Relaxed structures from a DFT study of Sn substituting for Al at the Σ5 (310)[001] symmetric tilt grain boundary in CsCl-type RhAl

They can include metastable forms and reference structures, such as a clean host or a free molecule. Learned potentials proposed many of the starting structures, and made any amorphous part.

A periodic cell (Al77Rh78Sn), relaxed in r2SCAN with the first 24 atoms held:
156
Lattice="8.9356 0 0 0 9.419 0 0 0 25.4271" pbc="T T T"
Rh 0 4.357 0
Rh 2.979 4.357 0
Rh 5.957 4.357 0
Al 1.489 8.92 0
Al 4.468 8.92 0
Al 7.446 8.92 0
Rh 0 1.324 1.293
Rh 2.979 1.324 1.293
Rh 5.957 1.324 1.293
Al 1.489 6.071 1.302
Al 4.468 6.071 1.302
Al 7.446 6.071 1.302
Al 1.489 3.238 1.938
Al 4.468 3.238 1.938
Al 7.446 3.238 1.938
Al 1.489 3.238 23.49
Al 4.468 3.238 23.49
Al 7.446 3.238 23.49
Rh 0 1.324 24.134
Rh 2.979 1.324 24.134
Rh 5.957 1.324 24.134
Al 1.489 6.071 24.125
Al 4.468 6.071 24.125
Al 7.446 6.071 24.125
Rh 0 7.962 2.074
Rh 2.979 7.962 2.074
Rh 5.957 7.962 2.073
Al 1.489 0.446 3.052
Al 4.467 0.446 3.052
Al 7.446 0.446 3.052
Rh 0 5.104 3.053
Rh 2.978 5.104 3.053
Rh 5.957 5.104 3.053
Rh 0 2.353 4.015
Rh 2.978 2.353 4.015
Rh 5.957 2.352 4.016
Al 1.489 7.06 3.963
Al 4.467 7.06 3.963
Al 7.446 7.06 3.963
Al 1.489 4.205 4.941
Al 4.467 4.205 4.94
Al 7.446 4.205 4.94
Rh -0.001 8.936 4.948
Rh 2.978 8.936 4.948
Rh 5.956 8.935 4.947
Rh 2.978 6.112 5.849
Rh 5.956 6.112 5.848
Rh 8.935 6.112 5.849
Al 1.488 1.417 5.865
Al 4.467 1.417 5.864
Al 7.446 1.417 5.864
Rh 2.978 3.304 6.84
Rh 5.956 3.303 6.841
Rh 8.934 3.304 6.84
Al 1.488 7.996 6.827
Al 4.467 7.997 6.828
Al 7.445 7.997 6.828
Rh 2.979 0.48 7.744
Rh 5.956 0.48 7.746
Rh 8.933 0.48 7.744
Al 1.488 5.211 7.752
Al 4.469 5.21 7.751
Al 7.443 5.21 7.751
Al 1.488 2.364 8.719
Al 4.474 2.361 8.726
Al 7.438 2.361 8.727
Rh 2.98 7.059 8.677
Rh 5.956 7.06 8.679
Rh 8.932 7.059 8.677
Rh 2.98 4.315 9.639
Rh 5.956 4.309 9.646
Rh 8.931 4.315 9.639
Al 1.488 8.951 9.621
Al 4.473 8.967 9.639
Al 7.438 8.967 9.639
Rh 2.984 1.464 10.586
Rh 5.955 1.454 10.633
Rh 8.927 1.464 10.587
Al 1.488 6.171 10.769
Al 4.469 6.163 10.771
Al 7.442 6.163 10.771
Al 4.465 3.344 11.409
Al 7.445 3.344 11.409
Al 1.487 3.376 11.395
Rh 2.993 8.075 11.391
Rh 5.955 8.081 11.406
Rh 8.917 8.075 11.391
Al 4.522 0.468 12.716
Al 7.393 0.468 12.715
Sn 1.489 0.554 12.715
Rh 2.979 5.044 12.717
Rh 8.934 5.044 12.717
Rh 5.957 5.055 12.717
Al 4.469 3.344 14.023
Al 7.449 3.344 14.023
Al 1.491 3.376 14.037
Rh 2.998 8.073 14.035
Rh 5.96 8.079 14.02
Rh 8.922 8.073 14.036
Al 1.491 6.172 14.663
Al 4.472 6.163 14.661
Al 7.445 6.163 14.661
Rh 2.989 1.463 14.843
Rh 5.96 1.453 14.797
Rh 8.931 1.463 14.843
Rh 2.983 4.314 15.791
Rh 5.958 4.308 15.784
Rh 8.934 4.314 15.791
Al 1.492 8.95 15.807
Al 4.477 8.965 15.788
Al 7.442 8.965 15.789
Al 1.491 2.364 16.71
Al 4.476 2.361 16.703
Al 7.441 2.361 16.703
Rh 5.959 7.061 16.75
Rh -0.001 7.06 16.752
Rh 2.983 7.06 16.752
Rh -0.001 0.48 17.684
Rh 2.982 0.48 17.684
Rh 5.958 0.48 17.682
Al 1.491 5.211 17.677
Al 4.471 5.21 17.678
Al 7.445 5.21 17.678
Rh 0 3.304 18.588
Rh 2.981 3.304 18.588
Rh 5.958 3.303 18.587
Al 1.49 7.996 18.601
Al 4.469 7.996 18.6
Al 7.447 7.996 18.6
Al 1.49 1.418 19.564
Al 4.468 1.417 19.564
Al 7.447 1.417 19.564
Rh 0 6.112 19.579
Rh 2.979 6.112 19.58
Rh 5.957 6.112 19.58
Al 1.49 4.204 20.488
Al 4.468 4.204 20.489
Al 7.447 4.204 20.489
Rh 0.001 8.935 20.48
Rh 2.979 8.935 20.48
Rh 5.958 8.934 20.481
Rh 0 2.353 21.413
Rh 2.978 2.353 21.413
Rh 5.957 2.352 21.412
Al 1.49 7.059 21.464
Al 4.468 7.059 21.465
Al 7.447 7.059 21.465
Al 1.489 0.447 22.375
Al 4.468 0.447 22.375
Al 7.447 0.447 22.375
Rh 0 5.105 22.375
Rh 2.978 5.105 22.375
Rh 5.957 5.104 22.375
Rh -0.001 7.962 23.353
Rh 2.978 7.962 23.353
Rh 5.957 7.962 23.354

A periodic cell (Al77Rh78Sn), relaxed in r2SCAN with the first 24 atoms held:
156
Lattice="8.9356 0 0 0 9.419 0 0 0 25.4271" pbc="T T T"
Rh 0 4.357 0
Rh 2.979 4.357 0
Rh 5.957 4.357 0
Al 1.489 8.92 0
Al 4.468 8.92 0
Al 7.446 8.92 0
Rh 0 1.324 1.293
Rh 2.979 1.324 1.293
Rh 5.957 1.324 1.293
Al 1.489 6.071 1.302
Al 4.468 6.071 1.302
Al 7.446 6.071 1.302
Al 1.489 3.238 1.938
Al 4.468 3.238 1.938
Al 7.446 3.238 1.938
Al 1.489 3.238 23.49
Al 4.468 3.238 23.49
Al 7.446 3.238 23.49
Rh 0 1.324 24.134
Rh 2.979 1.324 24.134
Rh 5.957 1.324 24.134
Al 1.489 6.071 24.125
Al 4.468 6.071 24.125
Al 7.446 6.071 24.125
Rh 0 7.965 2.073
Rh 2.979 7.965 2.073
Rh 5.957 7.965 2.073
Al 1.489 0.452 3.054
Al 4.467 0.453 3.054
Al 7.446 0.453 3.053
Rh -0.001 5.112 3.056
Rh 2.978 5.112 3.056
Rh 5.957 5.111 3.055
Rh 0 2.364 4.013
Rh 2.978 2.364 4.013
Rh 5.956 2.365 4.014
Al 1.489 7.07 3.964
Al 4.467 7.07 3.964
Al 7.446 7.07 3.964
Al 1.488 4.218 4.943
Al 4.467 4.22 4.944
Al 7.446 4.219 4.944
Rh -0.001 8.949 4.948
Rh 2.978 8.949 4.948
Rh 5.956 8.95 4.947
Al 1.488 1.436 5.863
Al 4.465 1.437 5.861
Al 7.447 1.437 5.861
Rh 2.978 6.131 5.854
Rh 5.956 6.131 5.854
Rh 8.935 6.131 5.854
Rh 2.978 3.322 6.84
Rh 5.956 3.325 6.844
Rh 8.934 3.322 6.84
Al 1.488 8.02 6.834
Al 4.468 8.018 6.83
Al 7.444 8.018 6.83
Rh 2.978 0.509 7.742
Rh 5.956 0.511 7.737
Rh 8.933 0.509 7.743
Al 1.488 5.23 7.745
Al 4.468 5.235 7.758
Al 7.443 5.235 7.758
Al 1.488 2.388 8.735
Al 4.47 2.39 8.737
Al 7.441 2.39 8.737
Rh 2.985 7.098 8.683
Rh 5.955 7.091 8.688
Rh 8.925 7.099 8.683
Rh 2.987 4.329 9.642
Rh 8.924 4.329 9.642
Al 1.488 9.043 9.635
Al 4.486 9.018 9.618
Al 7.425 9.018 9.618
Rh 5.956 4.347 9.655
Rh 2.986 1.502 10.621
Rh 5.955 1.497 10.63
Rh 8.923 1.502 10.621
Al 4.508 6.207 10.818
Al 7.403 6.207 10.817
Sn 1.488 6.199 10.918
Al 1.487 3.315 11.432
Al 4.472 3.374 11.42
Al 7.438 3.374 11.421
Rh 3.024 8.207 11.399
Rh 5.955 8.152 11.407
Rh 8.887 8.207 11.398
Al 1.49 0.496 12.731
Al 4.475 0.504 12.738
Al 7.439 0.505 12.738
Rh 2.999 4.997 12.828
Rh 5.957 5.046 12.764
Rh 8.915 4.997 12.829
Al 1.492 3.291 14.05
Al 4.481 3.293 14.04
Al 7.438 3.293 14.04
Rh 0.003 8.041 14.014
Rh 2.982 8.042 14.015
Rh 5.96 8.056 14.01
Al 1.491 6.144 14.713
Al 4.477 6.148 14.694
Al 7.441 6.148 14.695
Rh 0.002 1.408 14.811
Rh 2.982 1.408 14.811
Rh 5.96 1.412 14.814
Rh 2.984 4.268 15.802
Rh 5.959 4.271 15.799
Rh 8.934 4.268 15.802
Al 1.492 8.927 15.776
Al 4.468 8.925 15.776
Al 7.451 8.925 15.776
Al 1.491 2.322 16.704
Al 4.469 2.321 16.704
Al 7.449 2.321 16.704
Rh 0.002 7.032 16.755
Rh 2.981 7.032 16.755
Rh 5.959 7.032 16.753
Rh 0.002 0.45 17.68
Rh 5.959 0.45 17.679
Rh 2.98 0.45 17.68
Al 1.491 5.181 17.68
Al 4.47 5.183 17.681
Al 7.448 5.183 17.681
Rh 0.001 3.278 18.588
Rh 2.98 3.278 18.588
Rh 5.959 3.277 18.588
Al 1.491 7.975 18.603
Al 4.469 7.975 18.603
Al 7.447 7.975 18.603
Al 1.49 1.396 19.562
Al 4.469 1.396 19.562
Al 7.447 1.396 19.562
Rh 0.001 6.092 19.581
Rh 2.979 6.092 19.581
Rh 5.958 6.092 19.581
Al 1.49 4.186 20.488
Al 4.468 4.186 20.488
Al 7.447 4.186 20.488
Rh 0.001 8.919 20.482
Rh 2.979 8.919 20.482
Rh 5.958 8.918 20.481
Rh 0 2.339 21.411
Rh 2.979 2.339 21.411
Rh 5.957 2.339 21.411
Al 1.49 7.047 21.465
Al 4.468 7.047 21.465
Al 7.447 7.047 21.465
Al 1.49 0.44 22.377
Al 4.468 0.44 22.377
Al 7.446 0.44 22.377
Rh 0 5.096 22.375
Rh 2.979 5.096 22.375
Rh 5.957 5.096 22.375
Rh -0.001 7.958 23.354
Rh 2.978 7.958 23.354
Rh 5.957 7.958 23.354

A periodic cell (Al77Rh78Sn), relaxed in r2SCAN with the first 24 atoms held:
156
Lattice="8.9356 0 0 0 9.419 0 0 0 25.4271" pbc="T T T"
Rh 0 4.357 0
Rh 2.979 4.357 0
Rh 5.957 4.357 0
Al 1.489 8.92 0
Al 4.468 8.92 0
Al 7.446 8.92 0
Rh 0 1.324 1.293
Rh 2.979 1.324 1.293
Rh 5.957 1.324 1.293
Al 1.489 6.071 1.302
Al 4.468 6.071 1.302
Al 7.446 6.071 1.302
Al 1.489 3.238 1.938
Al 4.468 3.238 1.938
Al 7.446 3.238 1.938
Al 1.489 3.238 23.49
Al 4.468 3.238 23.49
Al 7.446 3.238 23.49
Rh 0 1.324 24.134
Rh 2.979 1.324 24.134
Rh 5.957 1.324 24.134
Al 1.489 6.071 24.125
Al 4.468 6.071 24.125
Al 7.446 6.071 24.125
Rh 0 7.961 2.073
Rh 2.979 7.96 2.073
Rh 5.957 7.961 2.071
Al 1.489 0.443 3.05
Al 4.467 0.443 3.05
Al 7.447 0.443 3.05
Rh -0.001 5.103 3.05
Rh 2.978 5.103 3.05
Rh 5.957 5.102 3.051
Rh 2.979 2.346 4.006
Rh 5.957 2.347 4.01
Rh 8.935 2.346 4.006
Al 1.489 7.057 3.961
Al 4.467 7.058 3.96
Al 7.446 7.058 3.96
Al 1.489 4.197 4.933
Al 4.467 4.198 4.933
Al 7.446 4.198 4.933
Rh -0.001 8.93 4.947
Rh 2.978 8.931 4.947
Rh 5.956 8.93 4.944
Rh -0.001 6.109 5.845
Rh 2.978 6.109 5.845
Rh 5.956 6.108 5.845
Al 1.488 1.409 5.859
Al 4.467 1.409 5.861
Al 7.446 1.409 5.861
Rh 2.98 3.289 6.816
Rh 5.956 3.293 6.829
Rh 8.933 3.289 6.816
Al 1.488 7.991 6.83
Al 4.468 7.992 6.828
Al 7.444 7.992 6.828
Rh 2.979 0.469 7.746
Rh 5.956 0.473 7.746
Rh 8.934 0.469 7.746
Al 1.488 5.202 7.737
Al 4.468 5.205 7.737
Al 7.444 5.205 7.737
Al 1.488 2.343 8.698
Al 4.474 2.35 8.721
Al 7.438 2.35 8.721
Rh 2.979 7.057 8.682
Rh 5.956 7.058 8.682
Rh 8.933 7.057 8.681
Rh 2.992 4.298 9.595
Rh 5.956 4.312 9.622
Rh 8.92 4.299 9.594
Al 4.474 8.954 9.648
Al 7.437 8.954 9.649
Al 1.488 8.958 9.65
Rh 3.009 1.429 10.597
Rh 8.902 1.429 10.597
Rh 5.956 1.452 10.631
Al 1.488 6.195 10.743
Al 4.464 6.167 10.77
Al 7.448 6.167 10.77
Al 4.503 3.376 11.407
Al 7.407 3.376 11.407
Rh 2.982 8.082 11.421
Rh 5.955 8.084 11.425
Rh 8.929 8.082 11.421
Sn 1.487 3.34 11.544
Al 1.49 0.444 12.747
Al 4.464 0.512 12.717
Al 7.452 0.512 12.717
Rh 5.957 5.088 12.747
Rh 3.004 5.195 12.825
Rh 8.91 5.196 12.825
Al 4.463 3.374 14.032
Al 7.455 3.374 14.032
Rh 2.989 8.096 14.016
Rh 5.96 8.108 14.01
Rh 8.931 8.097 14.016
Al 1.492 3.38 14.138
Al 1.491 6.202 14.725
Al 4.484 6.195 14.706
Al 7.433 6.196 14.706
Rh 2.987 1.462 14.812
Rh 5.96 1.469 14.802
Rh 8.933 1.463 14.812
Rh 2.991 4.317 15.829
Rh 5.959 4.315 15.803
Rh 8.926 4.317 15.83
Al 1.492 8.977 15.78
Al 4.472 8.982 15.782
Al 7.447 8.982 15.782
Al 1.491 2.357 16.718
Al 4.472 2.36 16.702
Al 7.446 2.36 16.702
Rh 0 7.078 16.761
Rh 2.983 7.078 16.761
Rh 5.959 7.078 16.756
Rh 0.001 0.486 17.686
Rh 2.981 0.486 17.686
Rh 5.959 0.487 17.684
Al 1.491 5.221 17.694
Al 4.475 5.221 17.693
Al 7.442 5.221 17.693
Rh 0 3.307 18.599
Rh 2.982 3.307 18.599
Rh 5.959 3.307 18.593
Al 1.491 8.007 18.608
Al 4.47 8.008 18.609
Al 7.447 8.008 18.609
Al 1.49 1.423 19.568
Al 4.468 1.422 19.567
Al 7.448 1.422 19.567
Rh 0 6.12 19.587
Rh 2.98 6.12 19.587
Rh 5.958 6.12 19.587
Al 1.49 4.207 20.492
Al 4.468 4.207 20.493
Al 7.447 4.207 20.493
Rh 0.001 8.94 20.485
Rh 2.979 8.94 20.485
Rh 5.958 8.94 20.486
Rh 0 2.355 21.417
Rh 2.979 2.355 21.417
Rh 5.957 2.355 21.416
Al 1.49 7.063 21.47
Al 4.468 7.064 21.47
Al 7.447 7.064 21.47
Al 1.49 0.45 22.378
Al 4.468 0.449 22.377
Al 7.447 0.45 22.377
Rh 0 5.107 22.377
Rh 2.979 5.106 22.378
Rh 5.957 5.106 22.377
Rh -0.001 7.963 23.357
Rh 2.978 7.963 23.357
Rh 5.957 7.963 23.358

A periodic cell (Al77Rh78Sn), relaxed in r2SCAN with the first 24 atoms held:
156
Lattice="8.9356 0 0 0 9.419 0 0 0 25.4271" pbc="T T T"
Rh 0 4.357 0
Rh 2.979 4.357 0
Rh 5.957 4.357 0
Al 1.489 8.92 0
Al 4.468 8.92 0
Al 7.446 8.92 0
Rh 0 1.324 1.293
Rh 2.979 1.324 1.293
Rh 5.957 1.324 1.293
Al 1.489 6.071 1.302
Al 4.468 6.071 1.302
Al 7.446 6.071 1.302
Al 1.489 3.238 1.938
Al 4.468 3.238 1.938
Al 7.446 3.238 1.938
Al 1.489 3.238 23.49
Al 4.468 3.238 23.49
Al 7.446 3.238 23.49
Rh 0 1.324 24.134
Rh 2.979 1.324 24.134
Rh 5.957 1.324 24.134
Al 1.489 6.071 24.125
Al 4.468 6.071 24.125
Al 7.446 6.071 24.125
Rh 0 7.961 2.073
Rh 2.979 7.961 2.073
Rh 5.957 7.96 2.073
Al 4.468 0.445 3.049
Al 7.446 0.445 3.049
Al 1.489 0.445 3.05
Rh 0 5.103 3.055
Rh 2.978 5.103 3.055
Rh 5.957 5.103 3.054
Rh -0.001 2.352 4.014
Rh 2.978 2.352 4.014
Rh 5.957 2.352 4.012
Al 1.489 7.056 3.961
Al 4.467 7.057 3.962
Al 7.446 7.057 3.962
Al 1.489 4.202 4.943
Al 4.468 4.201 4.941
Al 7.445 4.201 4.941
Rh 2.98 8.934 4.945
Rh 5.956 8.934 4.947
Rh 8.933 8.934 4.945
Al 1.488 1.419 5.858
Al 4.474 1.42 5.856
Al 7.438 1.42 5.856
Rh 2.98 6.107 5.852
Rh 5.957 6.109 5.851
Rh 8.933 6.107 5.852
Rh 2.979 3.301 6.846
Rh 5.956 3.296 6.845
Rh 8.933 3.301 6.846
Al 1.488 7.98 6.798
Al 4.476 7.993 6.827
Al 7.437 7.993 6.827
Rh 3.002 0.493 7.725
Rh 8.911 0.493 7.725
Rh 5.956 0.481 7.755
Al 1.488 5.202 7.757
Al 4.474 5.196 7.752
Al 7.439 5.196 7.752
Al 1.488 2.401 8.742
Al 4.471 2.36 8.75
Al 7.441 2.36 8.75
Rh 3.003 7.036 8.676
Rh 8.909 7.036 8.676
Rh 5.956 7.057 8.689
Rh 5.956 4.309 9.648
Rh 2.98 4.313 9.658
Rh 8.932 4.313 9.658
Sn 1.488 8.982 9.672
Al 4.506 8.971 9.668
Al 7.406 8.971 9.668
Rh 3.005 1.49 10.684
Rh 5.955 1.462 10.652
Rh 8.906 1.491 10.683
Al 1.488 6.141 10.831
Al 4.483 6.158 10.782
Al 7.429 6.158 10.781
Al 1.488 3.367 11.432
Al 4.48 3.372 11.431
Al 7.431 3.372 11.431
Rh 5.956 8.08 11.44
Rh 3.03 8.053 11.466
Rh 8.881 8.053 11.466
Al 4.478 0.496 12.747
Al 7.438 0.497 12.747
Rh 2.982 5.063 12.748
Rh 5.957 5.063 12.747
Rh 8.932 5.063 12.748
Al 1.49 0.49 12.788
Al 1.491 3.347 14.037
Al 4.469 3.344 14.038
Al 7.449 3.344 14.038
Rh 0.001 8.086 14.043
Rh 2.983 8.087 14.043
Rh 5.96 8.087 14.03
Al 1.491 6.174 14.681
Al 4.471 6.173 14.681
Al 7.447 6.173 14.681
Rh 0.003 1.454 14.814
Rh 2.981 1.455 14.814
Rh 5.96 1.453 14.812
Rh 0.001 4.309 15.795
Rh 2.981 4.309 15.795
Rh 5.959 4.308 15.795
Al 1.492 8.969 15.799
Al 4.473 8.967 15.793
Al 7.446 8.967 15.793
Al 1.491 2.357 16.703
Al 4.47 2.357 16.704
Al 7.447 2.356 16.704
Rh 0.003 7.062 16.759
Rh 2.98 7.062 16.759
Rh 5.959 7.062 16.756
Rh 0.001 0.48 17.686
Rh 2.981 0.48 17.686
Rh 5.958 0.48 17.686
Al 1.491 5.21 17.681
Al 4.469 5.21 17.681
Al 7.448 5.21 17.681
Rh 0.001 3.302 18.588
Rh 2.98 3.302 18.588
Rh 5.958 3.302 18.588
Al 1.49 7.997 18.606
Al 4.469 7.997 18.605
Al 7.447 7.997 18.605
Al 1.49 1.417 19.565
Al 4.469 1.417 19.566
Al 7.447 1.417 19.566
Rh 0 6.111 19.584
Rh 2.979 6.111 19.584
Rh 5.957 6.111 19.582
Al 1.49 4.203 20.489
Al 4.468 4.203 20.489
Al 7.447 4.203 20.489
Rh 0.001 8.935 20.483
Rh 2.979 8.935 20.483
Rh 5.958 8.934 20.483
Rh 0 2.352 21.413
Rh 2.978 2.352 21.413
Rh 5.957 2.352 21.413
Al 1.49 7.059 21.467
Al 4.468 7.059 21.467
Al 7.447 7.059 21.467
Al 1.489 0.447 22.376
Al 4.468 0.447 22.376
Al 7.447 0.447 22.376
Rh 0 5.104 22.376
Rh 2.979 5.104 22.376
Rh 5.957 5.104 22.376
Rh -0.001 7.962 23.355
Rh 2.978 7.962 23.355
Rh 5.957 7.962 23.355

A slab (Al77Rh78Sn), relaxed in r2SCAN with the first 24 atoms held:
156
Lattice="8.9356 0 0 0 9.419 0 0 0 38.47" pbc="T T F"
Al 1.491 3.22 15.878
Al 4.47 3.22 15.878
Al 7.448 3.22 15.878
Rh 0.002 1.298 16.538
Rh 2.98 1.298 16.538
Rh 5.959 1.298 16.538
Al 1.491 6.065 16.52
Al 4.47 6.065 16.52
Al 7.448 6.065 16.52
Rh 0.002 4.334 17.822
Rh 2.98 4.334 17.822
Rh 5.959 4.334 17.822
Al 1.491 8.882 17.813
Al 4.47 8.882 17.813
Al 7.448 8.882 17.813
Rh 0.002 1.294 19.109
Rh 2.98 1.294 19.109
Rh 5.959 1.294 19.109
Al 1.491 6.041 19.126
Al 4.47 6.041 19.126
Al 7.448 6.041 19.126
Al 1.491 3.213 19.758
Al 4.47 3.213 19.758
Al 7.448 3.213 19.758
Sn 1.492 3.277 6.164
Al 4.493 3.177 6.532
Al 7.425 3.177 6.532
Rh 0.006 1.356 7.347
Rh 2.977 1.357 7.346
Rh 5.959 1.364 7.346
Al 1.491 8.873 8.121
Al 4.462 8.877 8.11
Al 7.454 8.877 8.11
Rh 5.959 4.238 8.207
Rh 0.006 4.252 8.212
Rh 2.976 4.253 8.212
Al 1.491 2.383 9.099
Al 4.462 2.371 9.123
Al 7.455 2.371 9.123
Rh 0 7.103 9.144
Rh 2.98 7.102 9.144
Rh 5.958 7.113 9.135
Al 1.491 5.229 10.004
Al 4.472 5.229 9.992
Al 7.445 5.229 9.992
Rh 0.003 0.481 10.083
Rh 2.978 0.481 10.083
Rh 5.958 0.486 10.086
Al 4.471 7.982 10.948
Al 7.445 7.982 10.948
Rh 0.003 3.311 11.006
Rh 2.979 3.312 11.007
Rh 5.959 3.307 11.008
Al 1.491 7.981 10.951
Al 1.49 1.412 11.936
Al 4.467 1.411 11.938
Al 7.45 1.411 11.938
Rh 0.001 6.096 11.984
Rh 2.981 6.096 11.985
Rh 5.959 6.093 11.981
Al 1.491 4.203 12.875
Al 4.47 4.202 12.874
Al 7.447 4.202 12.874
Rh 0.002 8.923 12.86
Rh 2.98 8.923 12.86
Rh 5.958 8.924 12.86
Rh 0.002 2.343 13.817
Rh 2.979 2.343 13.817
Rh 5.958 2.342 13.818
Al 1.491 7.048 13.837
Al 4.471 7.048 13.837
Al 7.447 7.048 13.836
Al 1.491 0.436 14.751
Al 4.469 0.436 14.751
Al 7.449 0.436 14.751
Rh 0.001 5.089 14.784
Rh 2.98 5.089 14.784
Rh 5.959 5.089 14.785
Rh 0.002 7.951 15.736
Rh 2.981 7.951 15.736
Rh 5.959 7.952 15.736
Rh 0.001 7.935 19.904
Rh 2.979 7.935 19.904
Rh 5.958 7.934 19.903
Al 1.491 0.422 20.874
Al 4.469 0.422 20.874
Al 7.448 0.422 20.874
Rh 0.001 5.08 20.887
Rh 2.98 5.08 20.887
Rh 5.958 5.08 20.887
Rh 0.001 2.324 21.838
Rh 2.98 2.323 21.838
Rh 5.958 2.323 21.838
Al 1.491 7.029 21.796
Al 4.469 7.029 21.796
Al 7.448 7.029 21.796
Al 1.491 4.176 22.773
Al 4.469 4.176 22.773
Al 7.448 4.176 22.773
Rh 0.002 8.911 22.782
Rh 2.98 8.911 22.782
Rh 5.959 8.911 22.781
Al 1.491 1.392 23.691
Al 4.469 1.392 23.691
Al 7.448 1.392 23.691
Rh 0.002 6.086 23.699
Rh 2.98 6.086 23.699
Rh 5.959 6.086 23.699
Rh 0.002 3.263 24.663
Rh 2.98 3.263 24.663
Rh 5.959 3.263 24.663
Al 1.491 7.979 24.65
Al 4.469 7.979 24.65
Al 7.448 7.979 24.65
Rh 0.001 0.461 25.597
Rh 2.98 0.461 25.597
Rh 5.958 0.461 25.597
Al 1.491 5.154 25.599
Al 4.469 5.154 25.599
Al 7.448 5.154 25.599
Rh 0.001 7.051 26.52
Rh 2.98 7.051 26.52
Rh 5.958 7.051 26.52
Al 1.491 2.332 26.578
Al 4.469 2.332 26.578
Al 7.448 2.332 26.578
Rh 0.001 4.206 27.453
Rh 2.98 4.206 27.453
Rh 5.958 4.206 27.453
Al 1.49 8.972 27.482
Al 4.469 8.972 27.482
Al 7.448 8.972 27.482
Al 1.49 6.106 28.413
Al 4.469 6.107 28.413
Al 7.447 6.106 28.413
Rh 0.002 1.451 28.514
Rh 2.98 1.451 28.514
Rh 5.959 1.451 28.514
Rh 0.001 8.021 29.276
Rh 2.98 8.021 29.276
Rh 5.958 8.021 29.276
Al 1.49 3.332 29.485
Al 4.469 3.332 29.485
Al 7.447 3.332 29.485
Rh 0.001 5.225 30.195
Rh 2.979 5.225 30.195
Rh 5.958 5.225 30.195
Al 1.491 0.414 30.346
Al 4.469 0.414 30.346
Al 7.448 0.414 30.346
Al 1.49 6.965 31.219
Al 4.469 6.965 31.219
Al 7.447 6.965 31.219
Rh 0.001 8.77 31.985
Rh 2.98 8.771 31.985
Rh 5.958 8.771 31.985
